{"formula": "NaCo(SO4)F·2H2O", "sg": "#11", "xc": "r2SCAN+U", "elastic constant C46 [GPa]": -9.6}
{"formula": "Nb1 Si6 Ta2", "sg": "#21", "xc": "r²SCAN", "elastic constant C44 [GPa]": 148, "elastic constant C55 [GPa]": 148, "elastic constant C66 [GPa]": 153}